Simulation summary

Calculations on SnSiO4 in P21/c (+1% uniaxial strain along [100]) with HSE06@PBE yield a calculated smallest direct gap of 3.928 eV.

With PBEsol, we obtain for Ag9InSnSb in P4mm (remark: doubtful: it includes the strain energy of another functional's geometry) a formation energy of 0.00 eV per atom.

Calculations on ordered Ga0.5Al0.5N in P3m1 (under biaxial strain of +2% in the (11-20) plane, other dimensions fixed) with SevenNet-0 (machine-learned potential) yield a lowest optical phonon at the zone centre (negative if imaginary) of 180.6 cm⁻¹.

With vdW-DF-C09, we obtain for WHfS2Te2 in P-6m2 (under biaxial strain of -2% in the (0001) plane) a density of states within about 0.2 eV of the Fermi level of 0.514 states/eV per atom.

Calculations on PbSnO2S in P4/mmm with PBEsol (remark: without LO-TO splitting) yield a highest zone-center phonon frequency of 609 cm⁻¹.

Calculations on a two-dimensional crystal of ordered FeS0.5Se0.5 (+3% uniaxial strain along the shortest lattice vector, other dimensions fixed) with PBEsol yield a mean distance to the nearest neighbour of 2.172 Å, a height between the outermost atoms of 2.737 Å, a shortest distance from Fe to its first shell of neighbours of 2.132 Å and a longest distance from Fe to its first shell of neighbours of 2.613 Å.

With PBE, we obtain for ordered Hf0.25Zr0.5Ti0.25Si in Pm (-1% axial strain in the [001] direction) a density of states within about 0.4 eV of the Fermi level of 0.351 states/eV per atom, an energy relative to the unstrained cell of 1.424 meV/atom and a uniaxial stress, positive in tension of -2.706 GPa.

With MACE-MPA-0 (machine-learned potential), we obtain for NaGe5 in P-42_1m (+1% axial strain in the [110] direction) an energy relative to the unstrained cell of 0.582 meV/atom and a uniaxial stress, positive in tension of 0.854 GPa.

Calculations on GdRhPdSi2 in P4/nmm with PBE+U yield a lattice constant a of 4.134 Å and a lattice constant c of 10.05 Å.

Calculations on HfVN2 in P-6m2 (using the HfTiN2 cell parameters) with r2SCAN yield a density of states within about 0.2 eV of the Fermi level of 0.618 states/eV per atom and a mean Fermi velocity of 2.981 10⁵ m/s.

Calculations on InAlSe2 in Cm (-2% uniaxial strain along [100]) with PBE+D3(BJ) yield a lattice constant a of 11.14 Å, a lattice constant b of 3.943 Å, a lattice constant c of 14.09 Å, a density of 5.128 g/cm³, a mean distance to the nearest neighbour of 2.553 Å and a shortest distance from In to its first shell of neighbours of 2.652 Å.

Calculations on a two-dimensional crystal of BiSb3Se6 (biaxially strained in plane by +0.75%) with PBEsol yield an energy relative to the unstrained cell of 0.826 meV/atom and a mean in-plane stress, positive in tension of 0.652 N/m.